Calculated properties

Ti2WCu [P4/mmm, No. 123] was studied in PBEsol, where its lowest optical phonon at the zone centre (negative if imaginary) equals 143.6 cm⁻¹, its resistivity from phonons at 300 K (in the basal plane) equals 27.61 μΩ cm, its resistivity from phonons at 300 K (along c) equals 26.68 μΩ cm, its electron-phonon coupling constant λ equals 0.559 and its electrons' mean free path at 300 K equals 3.476 nm.
Within PBEsol, Y2VCu3 [R-3m, No. 166] is found to have a lowest optical phonon at the zone centre (negative if imaginary) of 89.40 cm⁻¹.
NbPt2 [Immm, No. 71] (biaxial ε∥ = +0.8%, (001) plane) was studied in SOGGA11, where its lowest optical phonon at the zone centre (negative if imaginary) equals 98.44 cm⁻¹.
Within PET-MAD-S 1.6 (machine-learned potential), hexagonal diamond Si [P6_3/mmc, No. 194] (+3% shear deformation between [1-100] and [0001]) is found to have a lowest optical phonon at the zone centre (negative if imaginary) of 120.7 cm⁻¹.
Within PBEsol, FrRb2Ag3Bi2 [R-3m, No. 166] is found to have a lowest optical phonon at the zone centre (negative if imaginary) of 28.57 cm⁻¹.
Ba2Ga3Si [P-6m2, No. 187] was studied in PBEsol, where its lowest optical phonon at the zone centre (negative if imaginary) equals -43.01 cm⁻¹.
RhPdAg4 [Pmmm, No. 47] was studied in PBEsol, where its lowest optical phonon at the zone centre (negative if imaginary) equals 58.79 cm⁻¹.
CsRbAu2O4 [Amm2, No. 38] was studied in PBEsol, where its lowest optical phonon at the zone centre (negative if imaginary) equals 50.69 cm⁻¹.